Computed values

[r²SCAN+U] monoclinic Ba₇Fe₈CrAs₁₆O₄₄ (Pm): B0 = 64 GPa
[DFT (r2SCAN)] cubic Ac₃AlN (Pm3̄m), (211)-oriented surface: surface energy per unit area = 0.84 J/m²
[hybrid DFT (HSE06)] orthorhombic Rb₂OsO₅ (Pnma): theoretical minimum direct energy gap = 3.18 eV
[DFT (r2SCAN)] stannite Cu2ZnGeS4 (I-42m), (001) surface (remark: may be polar): surface energy per unit area = 1.30 J/m²
[DFT (r2SCAN)] CaIr2Al2 (I4/mmm), (101) surface: surface energy per unit area = 1.46 J/m²
[DFT (r2SCAN)] LiMg2Ni (Fm-3m), (221) surface, no spin: WF = 3.36 eV
[r²SCAN+U] trigonal Ca₅V₃O₁₃ (P3̄): shear modulus = 26 GPa, modulus of elasticity = 68 GPa
[r²SCAN+rVV10] tetragonal Hf₁₅Te₁₆ (I4mm): B0 = 50 GPa
[r²SCAN+U ΔSCF, scaled to measurement] tetragonal Ca₃SiO₅ (tricalcium silicate) (P4/ncc): estimated energy of the first Ce³⁺ 4f–5d absorption band = 3.09 eV
[RPBE] monoclinic La₄IrO₇ (C2/m), (201̄)-oriented surface: hydrogen adsorption energy calculated with the RPBE functional = -0.57 eV
[DFT (r2SCAN)] Mg2PtGa (F-43m), (210) surface: surface energy per unit area = 0.80 J/m²
[r²SCAN+rVV10] tetragonal Ba₂Ge₂Te (I4̄2d): atomic volume = 39.8 Å^3/atom
[DFT (r2SCAN)] triclinic SiO₂ (silica) (P1̄): B0 = 20 GPa; vs lab value: SiO2 (amorphous, fused quartz): bulk modulus = 36.5 GPa
[DD-RSH-CAM with spin-orbit coupling] monoclinic NbXeF₇ (P2₁/c): theoretical energy by which the lowest direct gap exceeds the band gap with the DD-RSH-CAM functional = 0.00 eV
[DFT (r2SCAN)] trigonal Cu₂S (copper(I) sulfide) (P3₁21), non-spin-polarized: volumetric mass density = 6.10 g/cm^3, atomisation energy per atom = 3.68 eV atom⁻¹; vs lab value: Cu2S (chalcocite, P21/c): density = 5.8 g/cm³ (specific gravity); Cu2S (phase not stated): cohesive energy = 3.55 eV per atom (heats of formation)
[HSEsol] orthorhombic SiAs₂O₅ (Pbcm): formation energy from the elements = -1.88 eV atom⁻¹